First-principles data

At the DFT-HSE06 level, the scandium tantalum oxide ScTa₃O₆ (space group P6₃22) shows a calculated smallest direct gap of 2.06 eV, a calculated band-gap energy (incl. SOC) of 1.89 eV and a theoretical density of 9.64 g cm⁻³.
According to DFT-HSE06, löllingite (iron diarsenide) has a calculated smallest direct gap of 1.74 eV.